formula; case; functional; remark; result
an In vacancy near the interface of pseudomorphic In0.5Ga0.5As on InP(001); 0.8 Å into the InP from interface 1, at a site bonded to 2 As + 2 P; HISS; "one site in one model; one charge is only metastable; the defect moves or rebonds away from this site; not converged with the cell's size; the same calculation in HSE06 missed its lab check"; "ε(+2/+1) − E_VBM, In₀.₅Ga₀.₅As -0.15 eV; ε(+1/0) − E_VBM, In₀.₅Ga₀.₅As 0.98 eV"
interstitial H atom near the interface of Al₂O₃ with In₀.₅Ga₀.₅As(110); 0.2 Å into the amorphous Al2O3 from interface 2, the lower (110) face of In0.5Ga0.5As against Al2O3, bonded to 1 As at charge +1, bonded to 1 Al + 1 Ga at charge -1; HISS; "one site in one model; includes a wider rearrangement of the stack; the same calculation in HSE06 missed its lab check"; ε(+1/-1) − E_VBM, In₀.₅Ga₀.₅As 0.72 eV